* 4-layer WSe2 with AbA BcB CaC AbA stacking, stacking listed bottom to top, anions in uppercase: r2SCAN+rVV10 (remark: not checked against measurements) CBM weight on layer 1 from the bottom 29 %, CBM weight on layer 2 from the bottom 42 %, CBM weight on layer 3 from the bottom 24 %, CBM weight on layer 4 from the bottom 6 %